First-principles data

We ran HSE12s on a thin (110)-oriented layer of intermetallic TiNb (about 10 Å thick, with Ga for the outermost Nb) and found that its electron work function is 4.18 eV.

We ran r²SCAN-L on Mn_Ta in nickel tantalate (NiTa2O6) [P42/mnm] (1 in 8) (remark: doubtful: it includes the strain energy of another functional's geometry) and found that its energy of substitution is 5.29 eV.

When intermetallic SrCaCu4Al6 [P6/mmm] is calculated with LDA (remark: doubtful: it includes the strain energy of another functional's geometry), the formation enthalpy is -0.31 eV per atom.

When a two-dimensional crystal of Hf2ZrSe4Te2 [Cm] (1 layer) is calculated with PET-OMAD-S (machine-learned potential) (remark: doubtful: it includes the strain energy of another functional's geometry), the formation enthalpy is -1.14 eV per atom.

We ran OFR2 on the (100) surface of barium iridium nickel silicide BaIrNiSi2 [I-4m2] (8.0 Å film) (remark: doubtful: it includes the strain energy of another functional's geometry) and found that its E_surf is 1.17 J/m^2.

We ran HSE06 on TaWSe3Te [Imm2] and found that its electronic DOS in a window of about ±0.4 eV centered on the Fermi energy is 0.348 states/eV per atom.

We ran r²SCAN on InAgCu6Ni4Sn4 [C2/m] and found that its theoretical density is 9.248 g/cm³, its mean nearest-neighbour (NN) spacing is 2.565 Å, its lattice parameter a is 15.31 Å, its b lattice parameter is 4.315 Å, its c-axis length is 7.374 Å and its β (conventional cell) is 104.4 °.

When the (100) surface of intermetallic Mg2Sn5 [P4/mbm] (10.4 Å film) is calculated with WC, the electron work function is 4.05 eV.

When In7As4Sb3 [R3] is calculated with r²SCAN+SOC, the theoretical gap between the highest occupied and lowest unoccupied levels is 0.000 eV.

When Cu_Ge in rutile germanium(IV) oxide [P42/mnm] (1 in 8) is calculated with PBEsol (remark: doubtful: the moment doesn't fit the electron count, so bands are partly filled on this k-mesh), the total spin moment per cell is 0.531 Bohr magnetons and the maximum local spin moment is 0.247 Bohr magnetons.

When Na_Y in tetragonal yttrium dicarbide (1 in 8) is calculated with r²SCAN, the lattice parameter a is 3.693 Å, the c-axis length is 6.208 Å, the average bond length at the dopant site (10 nearest neighbors) is 2.695 Å and the volumetric strain based on volume per atom is 1.343 %.

When the (111) surface of L12 TaRh3 (17.8 Å film) is calculated with vdW-DF3-opt1, the electronic DOS in a window of about ±0.2 eV centered on the Fermi energy is 0.746 states/eV per atom.

When Hg_In in intermetallic PdAu3In [C2/c] (1 in 6) is calculated with SevenNet-l3i5 (machine-learned potential), the energy of substitution is 0.78 eV.

We ran PBEsol on the (100) surface of intermetallic TaW5 [C2/m] (14.3 Å film) and found that its E_surf is 4.39 J/m^2.

We ran r²SCAN on the (010) surface of brookite TiO2 [Pbca] (9.2 Å film) and found that its theoretical direct band gap is 2.991 eV. Experimentally, bulk TiO2 (brookite, Pbca) has a band gap of 3.2 eV.

When V_Fe^0 (12-fold site) in zirconium iron phosphide ZrFe6P4 [P-6m2] (33-atom cell) is calculated with HSE06, the electronic DOS in a window of about ±0.4 eV centered on the Fermi energy is 0.273 states/eV per atom.